Computed values

formula & symmetry & system & functional & result \\
\hline
TiFeRhGe & F$\bar{4}$3m & - & PBEsol+DMFT & highest long-lived on-site d-electron moment in the paramagnetic (PM) phase 1.020 μ_B; max. instantaneous d moment 1.878 μ_B; mass enhancement m*/m 2.352 \\
Be2NiPdO6 & R3 & - & PBEsol+DMFT & highest long-lived on-site d-electron moment in the paramagnetic (PM) phase 0.000 μ_B; max. instantaneous d moment 1.168 μ_B \\
Y$_2$Mn$_3$OsSi$_4$ & P$\bar{4}$m2 & - & PBEsol+DMFT & highest long-lived on-site d-electron moment in the paramagnetic (PM) phase 2.496 μ_B; max. instantaneous d moment 2.884 μ_B \\
CrSn$_2$ & P6$_2$22 & - & PBEsol+DMFT & highest long-lived on-site d-electron moment in the paramagnetic (PM) phase 4.191 μ_B; max. instantaneous d moment 4.300 μ_B \\
Ti2WAl2 & C2/m & at 15 GPa & PBEsol+DMFT & highest long-lived on-site d-electron moment in the paramagnetic (PM) phase 0.124 μ_B; max. instantaneous d moment 1.636 μ_B; mass enhancement m*/m 1.133 \\
Sc4CoCu2Ga & R-3m & - & PBEsol+DMFT & highest long-lived on-site d-electron moment in the paramagnetic (PM) phase 0.117 μ_B; max. instantaneous d moment 1.431 μ_B; mass enhancement m*/m 1.047 \\
HfZrCr$_4$ & P$\bar{3}$m1 & - & PBEsol+DMFT & highest long-lived on-site d-electron moment in the paramagnetic (PM) phase 0.260 μ_B; max. instantaneous d moment 2.077 μ_B; mass enhancement m*/m 1.294 \\
FeCoRuGe & P3m1 & ordered P3m1 structure with 33% unlike-atom pairs & PBEsol+DMFT & highest long-lived on-site d-electron moment in the paramagnetic (PM) phase 2.723 μ_B; max. instantaneous d moment 2.902 μ_B \\
fct CoPt & - & -1.5% (001) biaxial strain & PBEsol+DMFT & highest long-lived on-site d-electron moment in the paramagnetic (PM) phase 1.171 μ_B; max. instantaneous d moment 1.762 μ_B; mass enhancement m*/m 2.599 \\
Sr$_3$Ta$_2$TiO$_9$ & P$\bar{3}$m1 & uniaxially strained by -0.8% along [11$\bar{2}$0] & PBEsol+DMFT & highest long-lived on-site d-electron moment in the paramagnetic (PM) phase 0.257 μ_B; max. instantaneous d moment 1.344 μ_B; mass enhancement m*/m 1.224 \\
Ni3PtCu3 & R3m & - & PBEsol+DMFT & highest long-lived on-site d-electron moment in the paramagnetic (PM) phase 0.412 μ_B; max. instantaneous d moment 1.037 μ_B; mass enhancement m*/m 2.188 \\
Ti3Au & P4/mmm & on the lattice of Zr3Au & PBEsol+DMFT & highest long-lived on-site d-electron moment in the paramagnetic (PM) phase 0.430 μ_B; max. instantaneous d moment 1.750 μ_B; mass enhancement m*/m 1.364 \\
HfNb$_2$N & P4/nmm & - & PBEsol+DMFT & highest long-lived on-site d-electron moment in the paramagnetic (PM) phase 0.167 μ_B; max. instantaneous d moment 1.736 μ_B; mass enhancement m*/m 1.105 \\
NiCo$_5$Ge$_3$ & P6$_3$/mcm & at 6 GPa & PBEsol+DMFT & highest long-lived on-site d-electron moment in the paramagnetic (PM) phase 0.343 μ_B; max. instantaneous d moment 1.444 μ_B; mass enhancement m*/m 1.571 \\
MoTaS$_4$ & P$\bar{6}$m2 & uniaxially strained by -1% along [0001] & PBEsol+DMFT & highest long-lived on-site d-electron moment in the paramagnetic (PM) phase 0.000 μ_B; max. instantaneous d moment 1.741 μ_B; mass enhancement m*/m 1.006 \\
MnNiTe$_2$O$_8$ & P$\bar{3}$m1 & at the lattice parameters of MnNiSe$_2$O$_8$ & PBEsol+DMFT & highest long-lived on-site d-electron moment in the paramagnetic (PM) phase 4.860 μ_B; max. instantaneous d moment 4.874 μ_B \\